At the RPA@PBEsol//r2SCAN+rVV10 level, HfCl₄/H:4H-SiC(0001̄), with each top-layer C bonded to a single H (not dissociated, surface concentration 1.02E14 cm-2) (remark: not checked against measurements) shows an adsorption energy, negative when adsorption is favourable of -0.30 eV.

According to r2SCAN-D4//ωB97X-D3(BJ), the dissociative attachment process e + InHCl₂ → Cl + InHCl⁻ in the gas phase (remark: not checked against measurements) has a thermochemical threshold E_th(0 K) of 1.78 eV.